Calculated properties

lanthanum aluminum oxide (LaAlO3) (Imma), in the LaVO3 lattice by PBEsol -> isotropic shear modulus μ (Hill approximation) 89.25 GPa, Hill Young's modulus E_H 222.9 GPa, Voigt-Reuss-Hill Poisson ratio ν_VRH 0.249, longitudinal sound speed in the polycrystalline material 6.570 km s⁻¹, transverse sound velocity v_t of the polycrystalline aggregate 3.799 km s⁻¹
La-Mn-Al compound LaMnAl6 (P4/mmm), AFM, alternating (001) planes by HSE06 -> near-Fermi-level density of states (DOS, window half-width ≈ 0.4 eV) 0.262 states/eV per atom, maximum local spin moment 3.448 μ_B
SnPt4S10 (C2/m) by r2SCAN+D3(BJ) -> shortest S–neighbor distance in the first coordination shell 2.383 angstrom, longest S bond length in the first coordination shell 2.552 angstrom
tungsten molybdenum vanadium carbide (WMo3VC5) (Amm2), +1% axial strain in the [001] direction by r2SCAN -> longest W bond length in the first coordination shell 2.193 angstrom, mean strain normal to the load axis -0.225 %
La2AsBi (P4/mmm) by MACE-MPA-0 (machine-learned potential) -> atomic volume 33 Å^3/atom
Sr2CdZnO2Te2 (P3m1) by LAK -> conduction-band effective mass 0.25 m_e
Mn2FeInN (P4/mmm) by PBEsol -> lattice constant a 3.804 angstrom, length of lattice vector c 3.859 angstrom, ρ 8.761 g cm⁻³, ⟨d_NN⟩ 2.065 angstrom
Cs4Cu2PSb (Amm2) by TASK (remark: doubtful) -> harmonic average of the effective mass of holes over crystal directions 1.581 m_e
nickel tin sulfide (Ni5SnS2) (I4/mmm) by rev-vdW-DF2 -> atomic volume 14 Å^3/atom
rhombohedral Al4C3, shear strain of +3.6% between the [1-100] and [11-20] directions by PBEsol -> harmonic average of the effective mass of holes over crystal directions 0.691 m_e, E(ε) − E(0) 4.877 meV/atom, tangential stress 3.777 GPa
Pb2Cd3S4Se (R3m) by HSE06 -> theoretical bandgap energy 1.5 eV
Cu2HgSiO4 (Pmn21), -2.25% axial strain in the [010] direction by BEEF-vdW -> E(ε) − E(0) 1.266 meV/atom, uniaxial stress (tension positive) -1.271 GPa
C20H14F4O4 (P-1), P = 2 GPa by r2SCAN+D3(BJ) -> theoretical minimum direct band gap 2.535 eV
CdZnS2 (P3m1) by PBEsol -> lattice constant a 3.937 angstrom, length of lattice vector c 19.60 angstrom, ρ 4.579 g cm⁻³, ⟨d_NN⟩ 2.384 angstrom, shortest S–neighbor distance in the first coordination shell 2.315 angstrom, longest S bond length in the first coordination shell 2.514 angstrom
W-Pt-Ni-Al compound WPtNi2Al4 (R3m), +2.25% axial strain in the [11-20] direction by PBEsol -> atomic volume 13 Å^3/atom
manganese ruthenium chloride (MnRuCl6) (C2/m), in the MnRuBr6 lattice by rev-vdW-DF2 -> theoretical bandgap energy 0.0 eV
Sr-Li-Bi compound SrLiBi (P-6m2) by rSCAN (remark: doubtful: it includes the strain energy of another functional's geometry) -> formation enthalpy -0.9 eV/atom
vanadium carbide (VC) (P63/mmc), wurtzite-type initial configuration by WC -> theoretical bandgap energy 0.0 eV; vs measured: VC (NaCl type, Fm-3m): band gap 0 eV (a metal, no gap)
bismuth sulfide (Bi2S3) (P31c), ε_biax = +1.6% in the (0001) plane by MN12-SX -> theoretical bandgap energy 1.8 eV; vs measured: unstrained Bi2S3 (orthorhombic, Pnma): band gap 1.3 eV
NbMo3Se6Te2 (Cm) by rev-vdW-DF2 -> atomic volume 22 Å^3/atom
Pd-Cu-Au-In compound Pd8CuAuIn6 (I4/mmm), -1% axial strain in the [100] direction by r2SCAN -> length of lattice vector c 25.44 angstrom, ρ 11.12 g cm⁻³, ⟨d_NN⟩ 2.778 angstrom, shortest Au–neighbor distance in the first coordination shell 2.747 angstrom, longest Au bond length in the first coordination shell 3.252 angstrom, mean strain normal to the load axis 0.410 %
Co-Pd-Ru compound Co4Pd3Ru (Immm) by r2SCAN -> ρ 10.44 g cm⁻³, ⟨d_NN⟩ 2.564 angstrom, lattice constant a 3.772 angstrom, lattice parameter b 3.812 angstrom, length of lattice vector c 14.52 angstrom, mean Ru-site bond distance (CN = 12) 2.700 angstrom
Ti3Co3GeSi2 (P-6), +3% axial strain in the [0001] direction by r2SCAN -> lattice constant a 5.983 angstrom, length of lattice vector c 3.806 angstrom, ρ 6.322 g cm⁻³, ⟨d_NN⟩ 2.406 angstrom, shortest Si–neighbor distance in the first coordination shell 2.296 angstrom, longest Si bond length in the first coordination shell 2.622 angstrom
B2 NiTi, P = 4 GPa by PBEsol -> reflectance R at λ = 589 nm 31.40 %, optical constant k at λ = 589 nm 1.386, refractive index at 193 nm 0.773, optical constant k at λ = 193 nm 1.870